DFT results

- NaAgBi2W4O16 (space group Cm): r2SCAN formation energy -2.03 eV per atom